Calculated properties

We ran RPBE on rescaled r²SCAN geometries on the C-H interstitial pair in Cu (space group Fm-3m) (108-site supercell, C–H distance 2.73 Å, 2 shared host neighbors, C coordinated by 6 Cu and H by 6 Cu) (remark: not checked against measurements) and found that its binding energy (positive if they attract) is -0.040 eV.